Computed values

crystal, space group, theory, remark, result
Y2RuO6, "C2/c, #15", r²SCAN, -, computed least direct gap 0.94 eV
Ta6Co6Si, "Cm, #8", r²SCAN, the magnetic order is undecided, net moment 0.21 μB per atom
WO2I2, "C2/c, #15", r2SCAN+D4, -, energy of formation -1.36 eV per atom
Ti4CrFeC4H2, P4mm, GGA-PBEsol, -, volume 9.0 Å³ per atom